Simulation summary

[r²SCAN+rVV10 with HSE06 band edges] P-43m Cu3VS4(110)/Ia-3 In2O3(110) heterostructure: valence offset (film less substrate) = 1.99 eV, conduction offset (film less substrate) = 1.38 eV
[r²SCAN+rVV10 with HSE06 band edges] Fm-3m Au(111) on P-43m Cu3NbS4(110) (remark: this method failed a lab check: a barrier's change between two metals on one substrate): electron barrier = 1.48 eV, hole barrier = 1.09 eV
[r²SCAN+rVV10] Fm-3m CeO2(110) on top of Fd-3m Si(110), fit 2: work of separation = 2.27 J/m², shortest distance across = 1.66 Å, interface dipole = -1.83 eV
[r²SCAN+rVV10] P-4m2 HgCdTe2(100) [zincblende (110)] on top of P-4m2 CdZnTe2(100) [zincblende (110)], fit 3: work of separation = 0.778 J/m², shortest distance across = 2.63 Å, interface dipole = -0.226 eV
[r²SCAN+rVV10] P42/mnm MgSb2O6(100) on top of P4mm BaTiO3(100): work of separation = 1.09 J/m², shortest distance across = 1.89 Å, interface dipole = 0.280 eV
[r²SCAN+rVV10] Pmc21 ScAlN2(100) [wurtzite (11-20)] on top of Cmc21 BaZnF4(110), fit 2: work of separation = 2.05 J/m², shortest distance across = 1.77 Å, interface dipole = 1.31 eV
[r²SCAN+rVV10 with HSE06 band edges] P21/c As2S3(010)/Pnma SrZrO3(001) heterostructure: valence offset (film less substrate) = 0.627 eV, conduction offset (film less substrate) = -1.97 eV
[HSE06 + spin-orbit coupling] junction between Ge0.5Si0.5 and Ge0.28125Si0.71875, coherently strained to (001)-oriented Ge0.5Si0.5: electron barrier from the first layer into the second = -0.213 eV, hole barrier from the first layer into the second = 0.128 eV, calculated first layer's gap = 0.968 eV, calculated second layer's gap = 0.883 eV
[r²SCAN+rVV10 with HSE06 band edges] P63mc ZnS(10-10) [4H polytype]/P-3m1 SnS2(0001) heterostructure: valence offset (film less substrate) = 0.980 eV, conduction offset (film less substrate) = 2.14 eV
[r²SCAN+rVV10] Fm-3m Li2S(110) on top of Cm ScAl3N4(010) [wurtzite (11-20)]: work of separation = 1.08 J/m², shortest distance across = 1.93 Å, interface dipole = 0.00898 eV
[DFT (r2SCAN)] interface between a-Al2Ba2O5 and GaN (remark: a learned potential made the glass): insulator density = 4.29 g/cm³, insulator's optical permittivity = 2.97
[r²SCAN+rVV10] Fm-3m Al(100) on top of Cmcm VB(010): work of separation = 3.70 J/m², shortest distance across = 2.35 Å, contact potential = 0.357 eV
[r²SCAN+rVV10] P21/m ZrSe3(001) on top of I41/amd HfSiO4(101): work of separation = 0.507 J/m², shortest distance across = 2.97 Å, interface dipole = -0.564 eV
[r²SCAN+rVV10] Pmn21 Cu2ZnSiS4(010) on top of Fm-3m NaI(110), fit 2: work of separation = 0.446 J/m², shortest distance across = 2.74 Å, interface dipole = 0.589 eV
[r²SCAN+rVV10] F-43m LiZnN(110) on top of F-43m BAs(110): work of separation = 2.75 J/m², shortest distance across = 1.56 Å, interface dipole = -3.08 eV
[r²SCAN+rVV10 with HSE06 band edges] Pm-3m CoAl(110) on Pm-3m K3OI(110) (remark: this method failed a lab check: a barrier's change between two metals on one substrate): electron barrier = 1.83 eV, hole barrier = 0.526 eV
[r²SCAN+rVV10] P42/mnm MgF2(100) on top of Fm-3m LiBr(110), fit 2: work of separation = 0.493 J/m², shortest distance across = 1.85 Å, interface dipole = 0.312 eV
[r²SCAN with HSE06 band edges] Na on InAs(001) (remark: this method failed a lab check: a barrier's change between two contacts on one III–V crystal; this method failed a lab check: a barrier's change between two nitrides or other such compounds on Si or Ge): electron barrier = -0.882 eV, hole barrier = 1.13 eV
[r²SCAN+rVV10 with HSE06 band edges] P4/mmm MnPt(110) on R-3m RbSmO2(10-14) (remark: this method failed a lab check: a barrier's change between two metals on one substrate; 4f levels left out): electron barrier = 1.95 eV, hole barrier = 2.94 eV
[r²SCAN+rVV10 with HSE06 band edges] Cmcm TlI(010) on Fd-3m Ge(111): valence offset (film less substrate) = -1.42 eV, conduction offset (film less substrate) = 0.162 eV
[DD-r²SCANH with spin-orbit coupling] BaTi4O9 (barium tetratitanate) in Pmmn: calculated band gap = 4.96 eV [expt.: band gap = 3.7 eV]
[r²SCAN+rVV10] Fm-3m LaP(100) on top of P-62m CaAgAs(10-10): work of separation = 1.19 J/m², shortest distance across = 2.60 Å, interface dipole = -0.675 eV
[r²SCAN+rVV10 with HSE06 band edges] P63/mmc TaS2(0001) on Cmc21 Sr2Nb2O7(010) (remark: this method failed a lab check: a barrier's change between two metals on one substrate): electron barrier = 2.66 eV, hole barrier = 1.39 eV
[r²SCAN+rVV10] Pmmn Cu3Sn(100) on top of Pnma PbCl2(001): shortest distance across = 2.35 Å, interface dipole = 0.348 eV
[DFT (r2SCAN)] Si(110)/LaSi interface: interface energy = 0.534 J/m²
[r²SCAN with HSE06 band edges] CdS(10-10)/PtSi interface (remark: this method failed a lab check: a barrier's change between two contacts on one III–V crystal; this method failed a lab check: a barrier's change between two nitrides or other such compounds on Si or Ge): electron barrier = 0.331 eV, hole barrier = 1.83 eV
[DFT (r2SCAN)] Pr3Rh2Tl3 in P-62m (remark: the crystal is unstable): energy given off on taking up solid Mg = 0.40 eV per Mg atom
[r²SCAN+rVV10] Fm-3m Al(100) on top of Fm-3m NaF(100): shortest distance across = 1.89 Å, interface dipole = 2.19 eV
[r²SCAN+rVV10 with HSE06 band edges] Zr-ended orthorhombic perovskite-type SrZrO3(101)–Nb(110) interface: electron barrier = 1.38 eV
[a dielectric-dependent hybrid + spin-orbit coupling] junction between β-In0.25Al0.75GaO3 and β-Ga1.5Al0.5O3, coherently strained to (010)-oriented β-Ga1.5Al0.5O3 (remark: this method failed a lab check: barrier for holes): hole barrier from the first layer into the second = -0.00410 eV
[derived from HSE06 and from an estimate of the branch point (r²SCAN)] beta-Ga2O3 in C2/m: shifted height of the branch point above the conduction-band bottom = -0.48 eV
[r²SCAN+rVV10 with HSE06 band edges] I4/mmm Ba2ZrS4(001)/P3221 SiO2(10-11) heterostructure, fit 2: valence offset (film less substrate) = 1.81 eV, conduction offset (film less substrate) = -4.69 eV